Formula & Theory & Remark & Result \\
\hline
Fm-3m Yb(100) on P4/nmm SnO(001) & r2SCAN+rVV10 & this method failed a lab check: work of separation & work of separation 0.74 J/m² \\
I222 Ag2BaSnS4(010) on Amm2 La4O4Se3(100) & r2SCAN+rVV10 & - & work of separation 0.38 J/m²; shortest nearest-neighbor distance across the interface 2.61 Å; potential step due to the interface dipole 1.22 eV \\
V$_3$Ti–amorphous ZrO$_2$ interface & DFT (r2SCAN) & a learned potential made the glass; this method failed a lab check: effective work function on HfO₂ & EWF 3.858 eV \\
Bi$_2$S$_3$ (100) covered by LaOF (100) & r2SCAN+rVV10 with HSE06 band edges & - & valence band discontinuity ΔE$_v$ (positive if higher in LaOF) -1.10 eV \\
ZnO (0001) with a PdTe overlayer & DFT (r2SCAN) & - & γ$_{int}$ 1.21 J/m² \\
NiAl (110)/ML SnS & r2SCAN+rVV10 & - & unrelaxed W$_{sep}$ 1.070 J/m²; sheet-to-surface distance 2.533 Å; work function Φ of the contact 4.894 eV; vacuum level shift on adding the 2D layer -0.688 eV \\
AlGaAs$_2$ (110) with a Rh overlayer & r2SCAN with HSE06 band edges & this method failed a lab check: a barrier's change between two contacts on one III–V crystal; this method failed a lab check: a barrier's change between two nitrides or other such compounds on Si or Ge & n-type SBH 0.93 eV; p-type SBH 0.81 eV \\
Si (100) with a V$_2$Ga$_5$ overlayer & DFT (r2SCAN) & - & γ$_{int}$ 1.08 J/m² \\